amorphous InGaZnO_x (In/Ga/Zn molar ratio 1/2/1), O atom (neighbours Ga at 1.86 Å (which has 4 O), Ga at 1.92 Å (5 O), In at 2.08 Å (6 O); 2.45 Å from the defect) at interstitial H (charge -1; as H on metal; nearest metals Zn at 1.7 Å, Ga at 1.9 Å, Ga at 2.5 Å, Ga at 2.8 Å and Zn at 3.1 Å)
functional: r²SCAN
remark: such values missed their lab check; a learned potential made the glass; usually not the lowest form at this charge; includes a lasting rearrangement of the glass
NQCC C_Q for ¹⁷O: 4.34 MHz
electric-field-gradient (EFG) asymmetry η: 0.72

amorphous InGaZnO4 generated with a cooling rate of 270 K/ps, O atom (bonded to 2 In and 1 Zn at 1.95 to 2.11 Å), defect-free, quenched sample 5
functional: HSE06 on r2SCAN geometries
remark: such values missed their lab check; a learned potential made the glass
NQCC C_Q for ¹⁷O: 4.96 MHz

amorphous In-Ga-Zn oxide (In:Ga:Zn = 1:3:2), O atom (bonded to 3 Ga; 3.03 Å from the defect) at an O vacancy (charge 0; the missing O was bonded to 3 Ga; nearest metals Ga at 1.4 Å, Ga at 1.7 Å, Ga at 2.1 Å, Ga at 3.5 Å and Ga at 3.5 Å)
functional: LAK on r2SCAN geometries
remark: such values missed their lab check; a learned potential made the glass
NQCC C_Q for ¹⁷O: 3.69 MHz

amorphous InGaZnO_x (In/Ga/Zn molar ratio 10/1/1), O atom (bonded to 3 In and 1 Zn; 3.91 Å from the defect) at an O vacancy (charge 0; the missing O was bonded to 3 In; nearest metals In at 2.0 Å, In at 2.1 Å, In at 2.3 Å, In at 2.9 Å and Zn at 3.2 Å)
functional: r²SCAN
remark: such values missed their lab check; a learned potential made the glass; it may ionize in a larger cell
NQCC C_Q for ¹⁷O: 2.19 MHz
electric-field-gradient (EFG) asymmetry η: 0.60

amorphous In-Ga-O with In:Ga = 2:1, O atom (bonded to 3 In and 1 Ga; 2.47 Å from the defect) at an O vacancy holding one H (charge -1; as H on metal; the missing O was bonded to 2 In and 1 Ga; nearest metals In at 1.4 Å, In at 1.9 Å, Ga at 2.2 Å, In at 3.4 Å and In at 3.4 Å)
functional: HSE06 on r2SCAN geometries
remark: such values missed their lab check; a learned potential made the glass; metals trap two of the electrons, and in HSE06 such forms are almost never as stable as charge +1; the sign means little, as η is near 1
NQCC C_Q for ¹⁷O: -1.65 MHz

amorphous In-Ga-Zn oxide (In:Ga:Zn = 5:1:6), O atom (bonded to 2 In and 1 Zn; 3.40 Å from the defect) at an O vacancy holding one H (charge +1; as H on metal; the missing O was bonded to 1 In, 1 Ga and 2 Zn; nearest metals Ga at 1.8 Å, Zn at 2.0 Å, In at 2.1 Å, Zn at 2.7 Å and Zn at 3.0 Å)
functional: LAK on r2SCAN geometries
remark: such values missed their lab check; a learned potential made the glass
NQCC C_Q for ¹⁷O: 4.75 MHz

amorphous In-Ga-O with In:Ga = 1:1, O atom (bonded to 3 Ga at 1.89 to 1.94 Å), defect-free, quenched sample 1
functional: HSE06 on r2SCAN geometries
remark: such values missed their lab check; a learned potential made the glass
NQCC C_Q for ¹⁷O: 6.88 MHz

amorphous Ga2O3 (a-Ga2O3), O atom (bonded to 3 Ga; 1.59 Å from the defect) at interstitial H (charge -1; as a hydroxyl; nearest metals Ga at 2.5 Å, Ga at 2.5 Å, Ga at 2.8 Å, Ga at 3.0 Å and Ga at 3.0 Å)
functional: r²SCAN
remark: such values missed their lab check; a learned potential made the glass; metals trap two of the electrons, and in HSE06 such forms are almost never as stable as charge +1; includes a lasting rearrangement of the glass
NQCC C_Q for ¹⁷O: 2.23 MHz
electric-field-gradient (EFG) asymmetry η: 0.58

amorphous InGaZnO_x (In/Ga/Zn molar ratio 1/1/4), O atom (bonded to 4 Zn; 3.03 Å from the defect) at an O vacancy holding one H (charge -1; as H on metal; the missing O was bonded to 1 Ga and 2 Zn; nearest metals Ga at 1.9 Å, Zn at 2.0 Å, Zn at 2.5 Å, Zn at 3.5 Å and Zn at 3.6 Å)
functional: HSE06 on r2SCAN geometries
remark: such values missed their lab check; a learned potential made the glass; metals trap two of the electrons, and in HSE06 such forms are almost never as stable as charge +1; includes a lasting rearrangement of the glass
NQCC C_Q for ¹⁷O: 1.24 MHz

amorphous In-Zn-O with In:Zn = 1:3, O atom (bonded to 1 In and 3 Zn; to 2 In and 3 Zn without the defect; 3.56 Å from the defect) at interstitial H (charge -1; as a hydroxyl; nearest metals In at 2.3 Å, Zn at 2.4 Å, Zn at 2.6 Å, In at 2.7 Å and Zn at 2.7 Å)
functional: r²SCAN
remark: such values missed their lab check; a learned potential made the glass; it may ionize in a larger cell; metals trap two of the electrons, and in HSE06 such forms are almost never as stable as charge +1
NQCC C_Q for ¹⁷O: 0.99 MHz
electric-field-gradient (EFG) asymmetry η: 0.45

amorphous In2O3 (a-In2O3), O atom (bonded to 3 In; 2.72 Å from the defect) at an O vacancy (charge +2; the missing O was bonded to 4 In; nearest metals In at 2.5 Å, In at 2.6 Å, In at 2.6 Å, In at 2.8 Å and In at 3.3 Å)
functional: HSE06 on r2SCAN geometries
remark: such values missed their lab check; a learned potential made the glass
NQCC C_Q for ¹⁷O: 6.09 MHz

amorphous InGaZnO_x (In/Ga/Zn molar ratio 3/1/1), O atom (bonded to 2 In and 1 Ga; 3.14 Å from the defect) at interstitial H (charge +1; as a hydroxyl; nearest metals Ga at 2.6 Å, In at 2.6 Å, In at 2.6 Å, In at 3.0 Å and Zn at 3.2 Å)
functional: HSE06 on r2SCAN geometries
remark: such values missed their lab check; a learned potential made the glass
NQCC C_Q for ¹⁷O: 5.45 MHz